DFT results

formula & symmetry & system & theory & remark & result \\
\hline
hexagonal GaN (P63mc) in which Sb substitutes for 1.39% of the N (dopant concentration 6.1×10²⁰ cm⁻³) & - & neutral dopants on a regular lattice, r2SCAN cell of the dopant-free crystal, SOC off & TASK on r2SCAN geometries & not checked against measurements & calculated Ē(Sb p, gap) − EV 0.77 eV; calculated lower bound of the Sb p defect band in the gap, referenced to the VB edge 0.67 eV; calculated Sb p gap-level top, E − EV 0.88 eV; fractional occupation of the Sb p impurity level within the gap 100 %; Sb-projected weight of the Sb p-derived gap state 37 % \\
the aqueous conversion of [Zn(C5H7O2)2(H2O)2] (octahedral, singlet, ligand bound by 4 carbonyl O) to [Zn(C5H7O2)2] (tetrahedral, singlet, ligand bound by 4 carbonyl O) & - & balanced by liquid water; ligand, in any protonation state: acetylacetonate & ωB97M-V/SMD//B3LYP-D4 with no outer waters & not checked against measurements & ΔG° at 25 °C 0.5 kJ/mol \\
Ag(100) + 3.0 O/nm² (adsorbed on the bare surface) & - & reaction O(g) → O(surface), 1.33 nm² supercell & rev-vdW-DF2//r2SCAN+rVV10 & r2SCAN+rVV10 missed its lab check & mean ΔE_rxn from zero up to this coverage -3.90 eV \\
HfO2(-111) (monoclinic, hydroxylated, 2.3 terminal OH + 2.3 bridging OH + 2.3 H2O per nm²) & - & surface O atom (bonded to H and 3 Hf; donating an H bond to O; 1.4 Å below the adsorbate-free surface's top heavy atom) beside reacted hexafluoroacetylacetone (enol) (split into C5HF6O2 (on Hf) and H (on O)), surface coverage 0.76 nm⁻² & r2SCAN ΔSCF on r2SCAN+rVV10 geometries & its lab check passed, but had no case like this; other products may be lower & EB(O 1s) (adsorbate-free surface E_vac = 0, calibrated to one experimental line) 536.36 eV; O 1s core-level shift with respect to the substrate line 1.62 eV; ΔBE_initial(O 1s) vs. substrate peak 0.96 eV; O 1s core-level shift from the substrate line (final-state part only) 0.66 eV \\
the reaction HCOOH* → CHOH* + O* on Ir(111) precovered with 2.9 CH2CHCH2 per nm² & - & 1.03 nm² cell & RPBE//rev-vdW-DF2 & the reactant is unbound in this method, so this means little & activation barrier relative to the adsorbed reactant 1.30 eV \\
hydroxylated bixbyite In2O3(111), with 3.4 bridging OH per nm² & - & reaction (O)2InMe* + H2O → (O)2In(OH)* + CH4 (co-reactant's ligand exchange; following O-H* + InMe3 → O-InMe2* + CH4 and then O-H* + O-InMe2* → (O)2InMe* + CH4; the grafted In is bonded to three O of the surface), 1.78 nm² cell & ωB97M-V//r2SCAN+rVV10 & r2SCAN+rVV10 missed its lab check on barriers; the barrier may be largely the molecule's release from another site & surface reaction barrier from the adsorbed reactant, E_act 2.05 eV; energy of the transition state above the separated reactants 1.15 eV; reverse barrier from the adsorbed products 1.53 eV \\
amorphous mixed oxide of indium, gallium and zinc in the atomic proportions 10:1:1 & - & In atom (bonded to 5 O; to 6 O without the defect; 2.37 Å from the defect) at an O vacancy (charge +2; the missing O was bonded to 4 In; nearest metals In at 2.2 Å, In at 2.4 Å, In at 2.7 Å, In at 2.8 Å and In at 3.5 Å) & DFT-r2SCAN & not checked against measurements; a learned potential made the glass; without the cell's charged background, about 0.2 eV higher per unit of positive charge; with the core hole its sign may differ & In 1s binding energy shift in the initial-state approximation, relative to the In mean in the pristine film 0.05 eV; initial-state chemical shift of the In 1s XPS binding energy from the same atom's defect-free value 0.47 eV \\
Cu & No. 225 & cleavage fracture along a (100) sheet of B_i defects, boron sheet concentration 3.92/nm², equivalent to 1 in every 4 primitive planar cells, neutral supercell, split at an interlayer distance of 1.79 Å & DFT-r2SCAN & not checked against measurements & change in the work of rigid separation from the pure host value, per boron atom -0.65 eV; maximum traction under rigid separation 22.3 GPa; relative shift of the maximum traction from the pure-crystal value -5.3 % \\